Calculated properties

Crystal, Symmetry, Case, Method, Total spin magnetic moment of the cell [μ_B], Largest atomic spin magnetic moment [μ_B]
Sr₂ZrTiO₆, C2/m, "neutral Sr vacancy, 30-atom host supercell", r²SCAN, 2, 0.224